* AgOSeY (space group P4/nmm): r2SCAN meta-GGA volume per atom 18 Å³ per atom